Simulation summary

compound & space group & case & method & volume [Å³/atom] \\
\hline
Cd$_3$Se$_2$Te$_3$Zn$_2$ & Imm2 & (010)-plane biaxial strain: -2% & hybrid DFT (HSE06) & 29 \\
GeRu$_3$SiZn & I4/mmm & - & DFT (r2SCAN) & 13 \\
Mg$_4$OSe$_3$ & Pm$\bar{3}$m & - & PBEsol+D3 & 18 \\
B3N2P & C222 & - & DFT (r2SCAN) & 8 \\
Al$_2$CaCu$_4$Hf & P$\bar{6}$m2 & - & DFT-PBEsol & 16 \\
BiCa$_2$Cd$_2$P$_2$SbSr$_2$ & Cm & - & DFT (r2SCAN) & 29 \\
LaFe2Ge2 & I4/mmm & - & DFT-PBEsol & 17 \\
AlBPSb & P3m1 & - & PBEsol+SOC & 19 \\